Calculations on neutral interstitial titanium in Mg$_{7}$TiH$_{16}$ [Fm$\bar{3}$m] (24-atom simulation cell, with respect to the elemental phases) with BLYP (remark: doubtful: it includes the strain energy of another functional's geometry) yield an E$_{f}$ of 1.69 eV.

Calculations on a neutral hydrogen interstitial defect in YAu$_{8}$Al$_{4}$ [C2/m] (26-atom simulation cell, with respect to the elemental phases) with r2SCAN+SOC (remark: doubtful: it includes the strain energy of another functional's geometry) yield an E$_{f}$ of 0.82 eV.

Calculations on a neutral vacant titanium site (site 5 of 6) in Ti$_{2}$CN [P3m1] (48-atom simulation cell, with respect to the elemental phases) with PET-OMAD-S (machine-learned potential) yield an E$_{f}$ of 5.91 eV.

Calculations on a neutral vacant calcium site in Sr$_{5}$Ca$_{2}$ [C2/m] (28-atom supercell, Ca-rich conditions) with r²SCAN yield an E$_{f}$ of 1.09 eV.

With PBEsol, we obtain for neutral antisite cobalt on the platinum sublattice (site 2 of 5) in MoCoPt$_{14}$ [P4/mmm] (32-atom simulation cell, with respect to the elemental phases) an E$_{f}$ of 0.31 eV.

With HSE06, we obtain for neutral antisite strontium on the sodium sublattice (site 1 of 2) in Na$_{2}$SrSnCl$_{6}$ [R3] (30-atom simulation cell, with respect to the elemental phases) an E$_{f}$ of -0.79 eV.

With r²SCAN, we obtain for a neutral Al vacancy in BeGaAlSe4 [I-4] (56-atom cell, from the pure elements) an E$_{f}$ of 5.32 eV.

With r²SCAN, we obtain for neutral antisite molybdenum on the titanium sublattice (10-fold site) in Ti$_{3}$WMo$_{2}$B$_{4}$ [Amm2] (30-atom simulation cell, with respect to the elemental phases) an E$_{f}$ of 0.11 eV.